Simulation summary

When MnNiGe [P4/nmm] is calculated with r2SCAN+rVV10, the calculated band gap is 0.00 eV.
When KLu2AuO4 [P-3m1] is calculated with r2SCAN+rVV10, the calculated band gap is 2.99 eV.